DFT results

We ran DFT (PBEsol) on Fe_Co in CoSn2 (space group I4/mcm) (1 in 8) and found that its density of states N(E) averaged over approximately E_F ± 0.4 eV is 0.619 states/eV per atom.
When the (100) surface of Cs2SCl4Br2 (space group I4/mmm) (11.1 Å film) is calculated with hybrid DFT (HSE06), the calculated bandgap energy is 2.93 eV.